TaWS2Te2 (P-6m2) by r2SCAN+D3(BJ) -> ΔHf -0.7 eV atom⁻¹
PtNb2S4Se2 (C2/m) by LDA -> ΔHf -1.0 eV atom⁻¹
trititanium aluminide (Ti3Al) (Pmmn) by PBEsol -> ΔHf -0.3 eV atom⁻¹; vs observed: Ti3Al (ε): formation enthalpy = -110 kJ/mol
SrMg2Pt (R3m) by optB88-vdW (remark: doubtful: it includes the strain energy of another functional's geometry) -> ΔHf -0.6 eV atom⁻¹
YRu2Zn2C (P4/mmm) by r2SCAN -> ΔHf -0.3 eV atom⁻¹
TiTaNbIr (F-43m) by MS-B86bl (remark: doubtful: it includes the strain energy of another functional's geometry) -> ΔHf -0.5 eV atom⁻¹
Ba2SrAu3In9 (Fmm2) by PBEsol -> ΔHf -0.5 eV atom⁻¹
Sr4TiRuO8 (Cmmm) by SevenNet-l3i5 (machine-learned potential) -> ΔHf -2.6 eV atom⁻¹
copper aluminium ditelluride (CuAlTe2) (Pm) by r2SCAN+D3(BJ) -> ΔHf -0.3 eV atom⁻¹
InGa2Te2Se (Cm), two-dimensional crystal, 1-layer by optB88-vdW (remark: doubtful: it includes the strain energy of another functional's geometry) -> ΔHf -0.3 eV atom⁻¹
TaVPt2 (C2/m) by PBEsol -> ΔHf -0.6 eV atom⁻¹
zinc tantalate (ZnTa2O6) (C2/m) by LDA (remark: doubtful: it includes the strain energy of another functional's geometry) -> ΔHf -2.8 eV atom⁻¹
Hf5Co4Pd (P4/mmm) by PBEsol -> ΔHf -0.4 eV atom⁻¹
Hf4ZrS4Se6 (Cm), two-dimensional crystal, 1-layer by rVV10 -> ΔHf -1.4 eV atom⁻¹
ScAlTaNbO8 (Cm) by LDA (remark: doubtful: it includes the strain energy of another functional's geometry) -> ΔHf -3.3 eV atom⁻¹
Na6AsBi (P-6m2) by r2SCAN -> ΔHf -0.5 eV atom⁻¹
K3H2F (Immm) by PBEsol+D3(BJ) (remark: doubtful: it includes the strain energy of another functional's geometry) -> ΔHf -1.1 eV atom⁻¹
oxovanadium(V) phosphate (VPO5) (P4/nmm) by PBEsol -> ΔHf -2.3 eV atom⁻¹; vs observed: VPO5 (phase not stated): formation enthalpy = -1658.5 kJ/mol (298 K)
Ta4Mo5 (I4/mmm) by r2SCAN -> ΔHf -0.1 eV atom⁻¹
Sc4P3Se (Pm-3m) by MS2 -> ΔHf -1.7 eV atom⁻¹
SrFeRhAs2 (I-4m2) by PET-OMat-S (machine-learned potential) -> ΔHf -0.7 eV atom⁻¹
Ca6Mg2N (Fm-3m) by HSE06 (remark: doubtful: it includes the strain energy of another functional's geometry) -> ΔHf -0.3 eV atom⁻¹
ZrRhAs (Pnma) by rVV10 (remark: doubtful: it includes the strain energy of another functional's geometry) -> ΔHf -0.9 eV atom⁻¹
SrMgZnSb2O8 (P3) by r2SCAN -> ΔHf -2.0 eV atom⁻¹
Pd2NiF8 (C2/m) by r2SCAN (remark: not the ground state) -> ΔHf -1.6 eV atom⁻¹
Hf2Pt2AlSb (I-42d) by PET-OMat-S (machine-learned potential) -> ΔHf -1.0 eV atom⁻¹
ScGa2AlO6 (C2/c) by r2SCAN -> ΔHf -2.8 eV atom⁻¹
BaIrGe (P213) by PET-MAD-S 1.6 (machine-learned potential) -> ΔHf -0.7 eV atom⁻¹
Rb2MgFeH6 (P-3m1) by PET-OMat-S (machine-learned potential) -> ΔHf -0.2 eV atom⁻¹
Pd9Sn2Pb (P-3m1) by SCAN (remark: doubtful: it includes the strain energy of another functional's geometry) -> ΔHf -0.4 eV atom⁻¹
Ni4Au2Cu2Ag (Cm) by PBEsol -> ΔHf 0.1 eV atom⁻¹
BaMn2Bi2 (P21/m) by r2SCAN (remark: not the ground state) -> ΔHf -0.4 eV atom⁻¹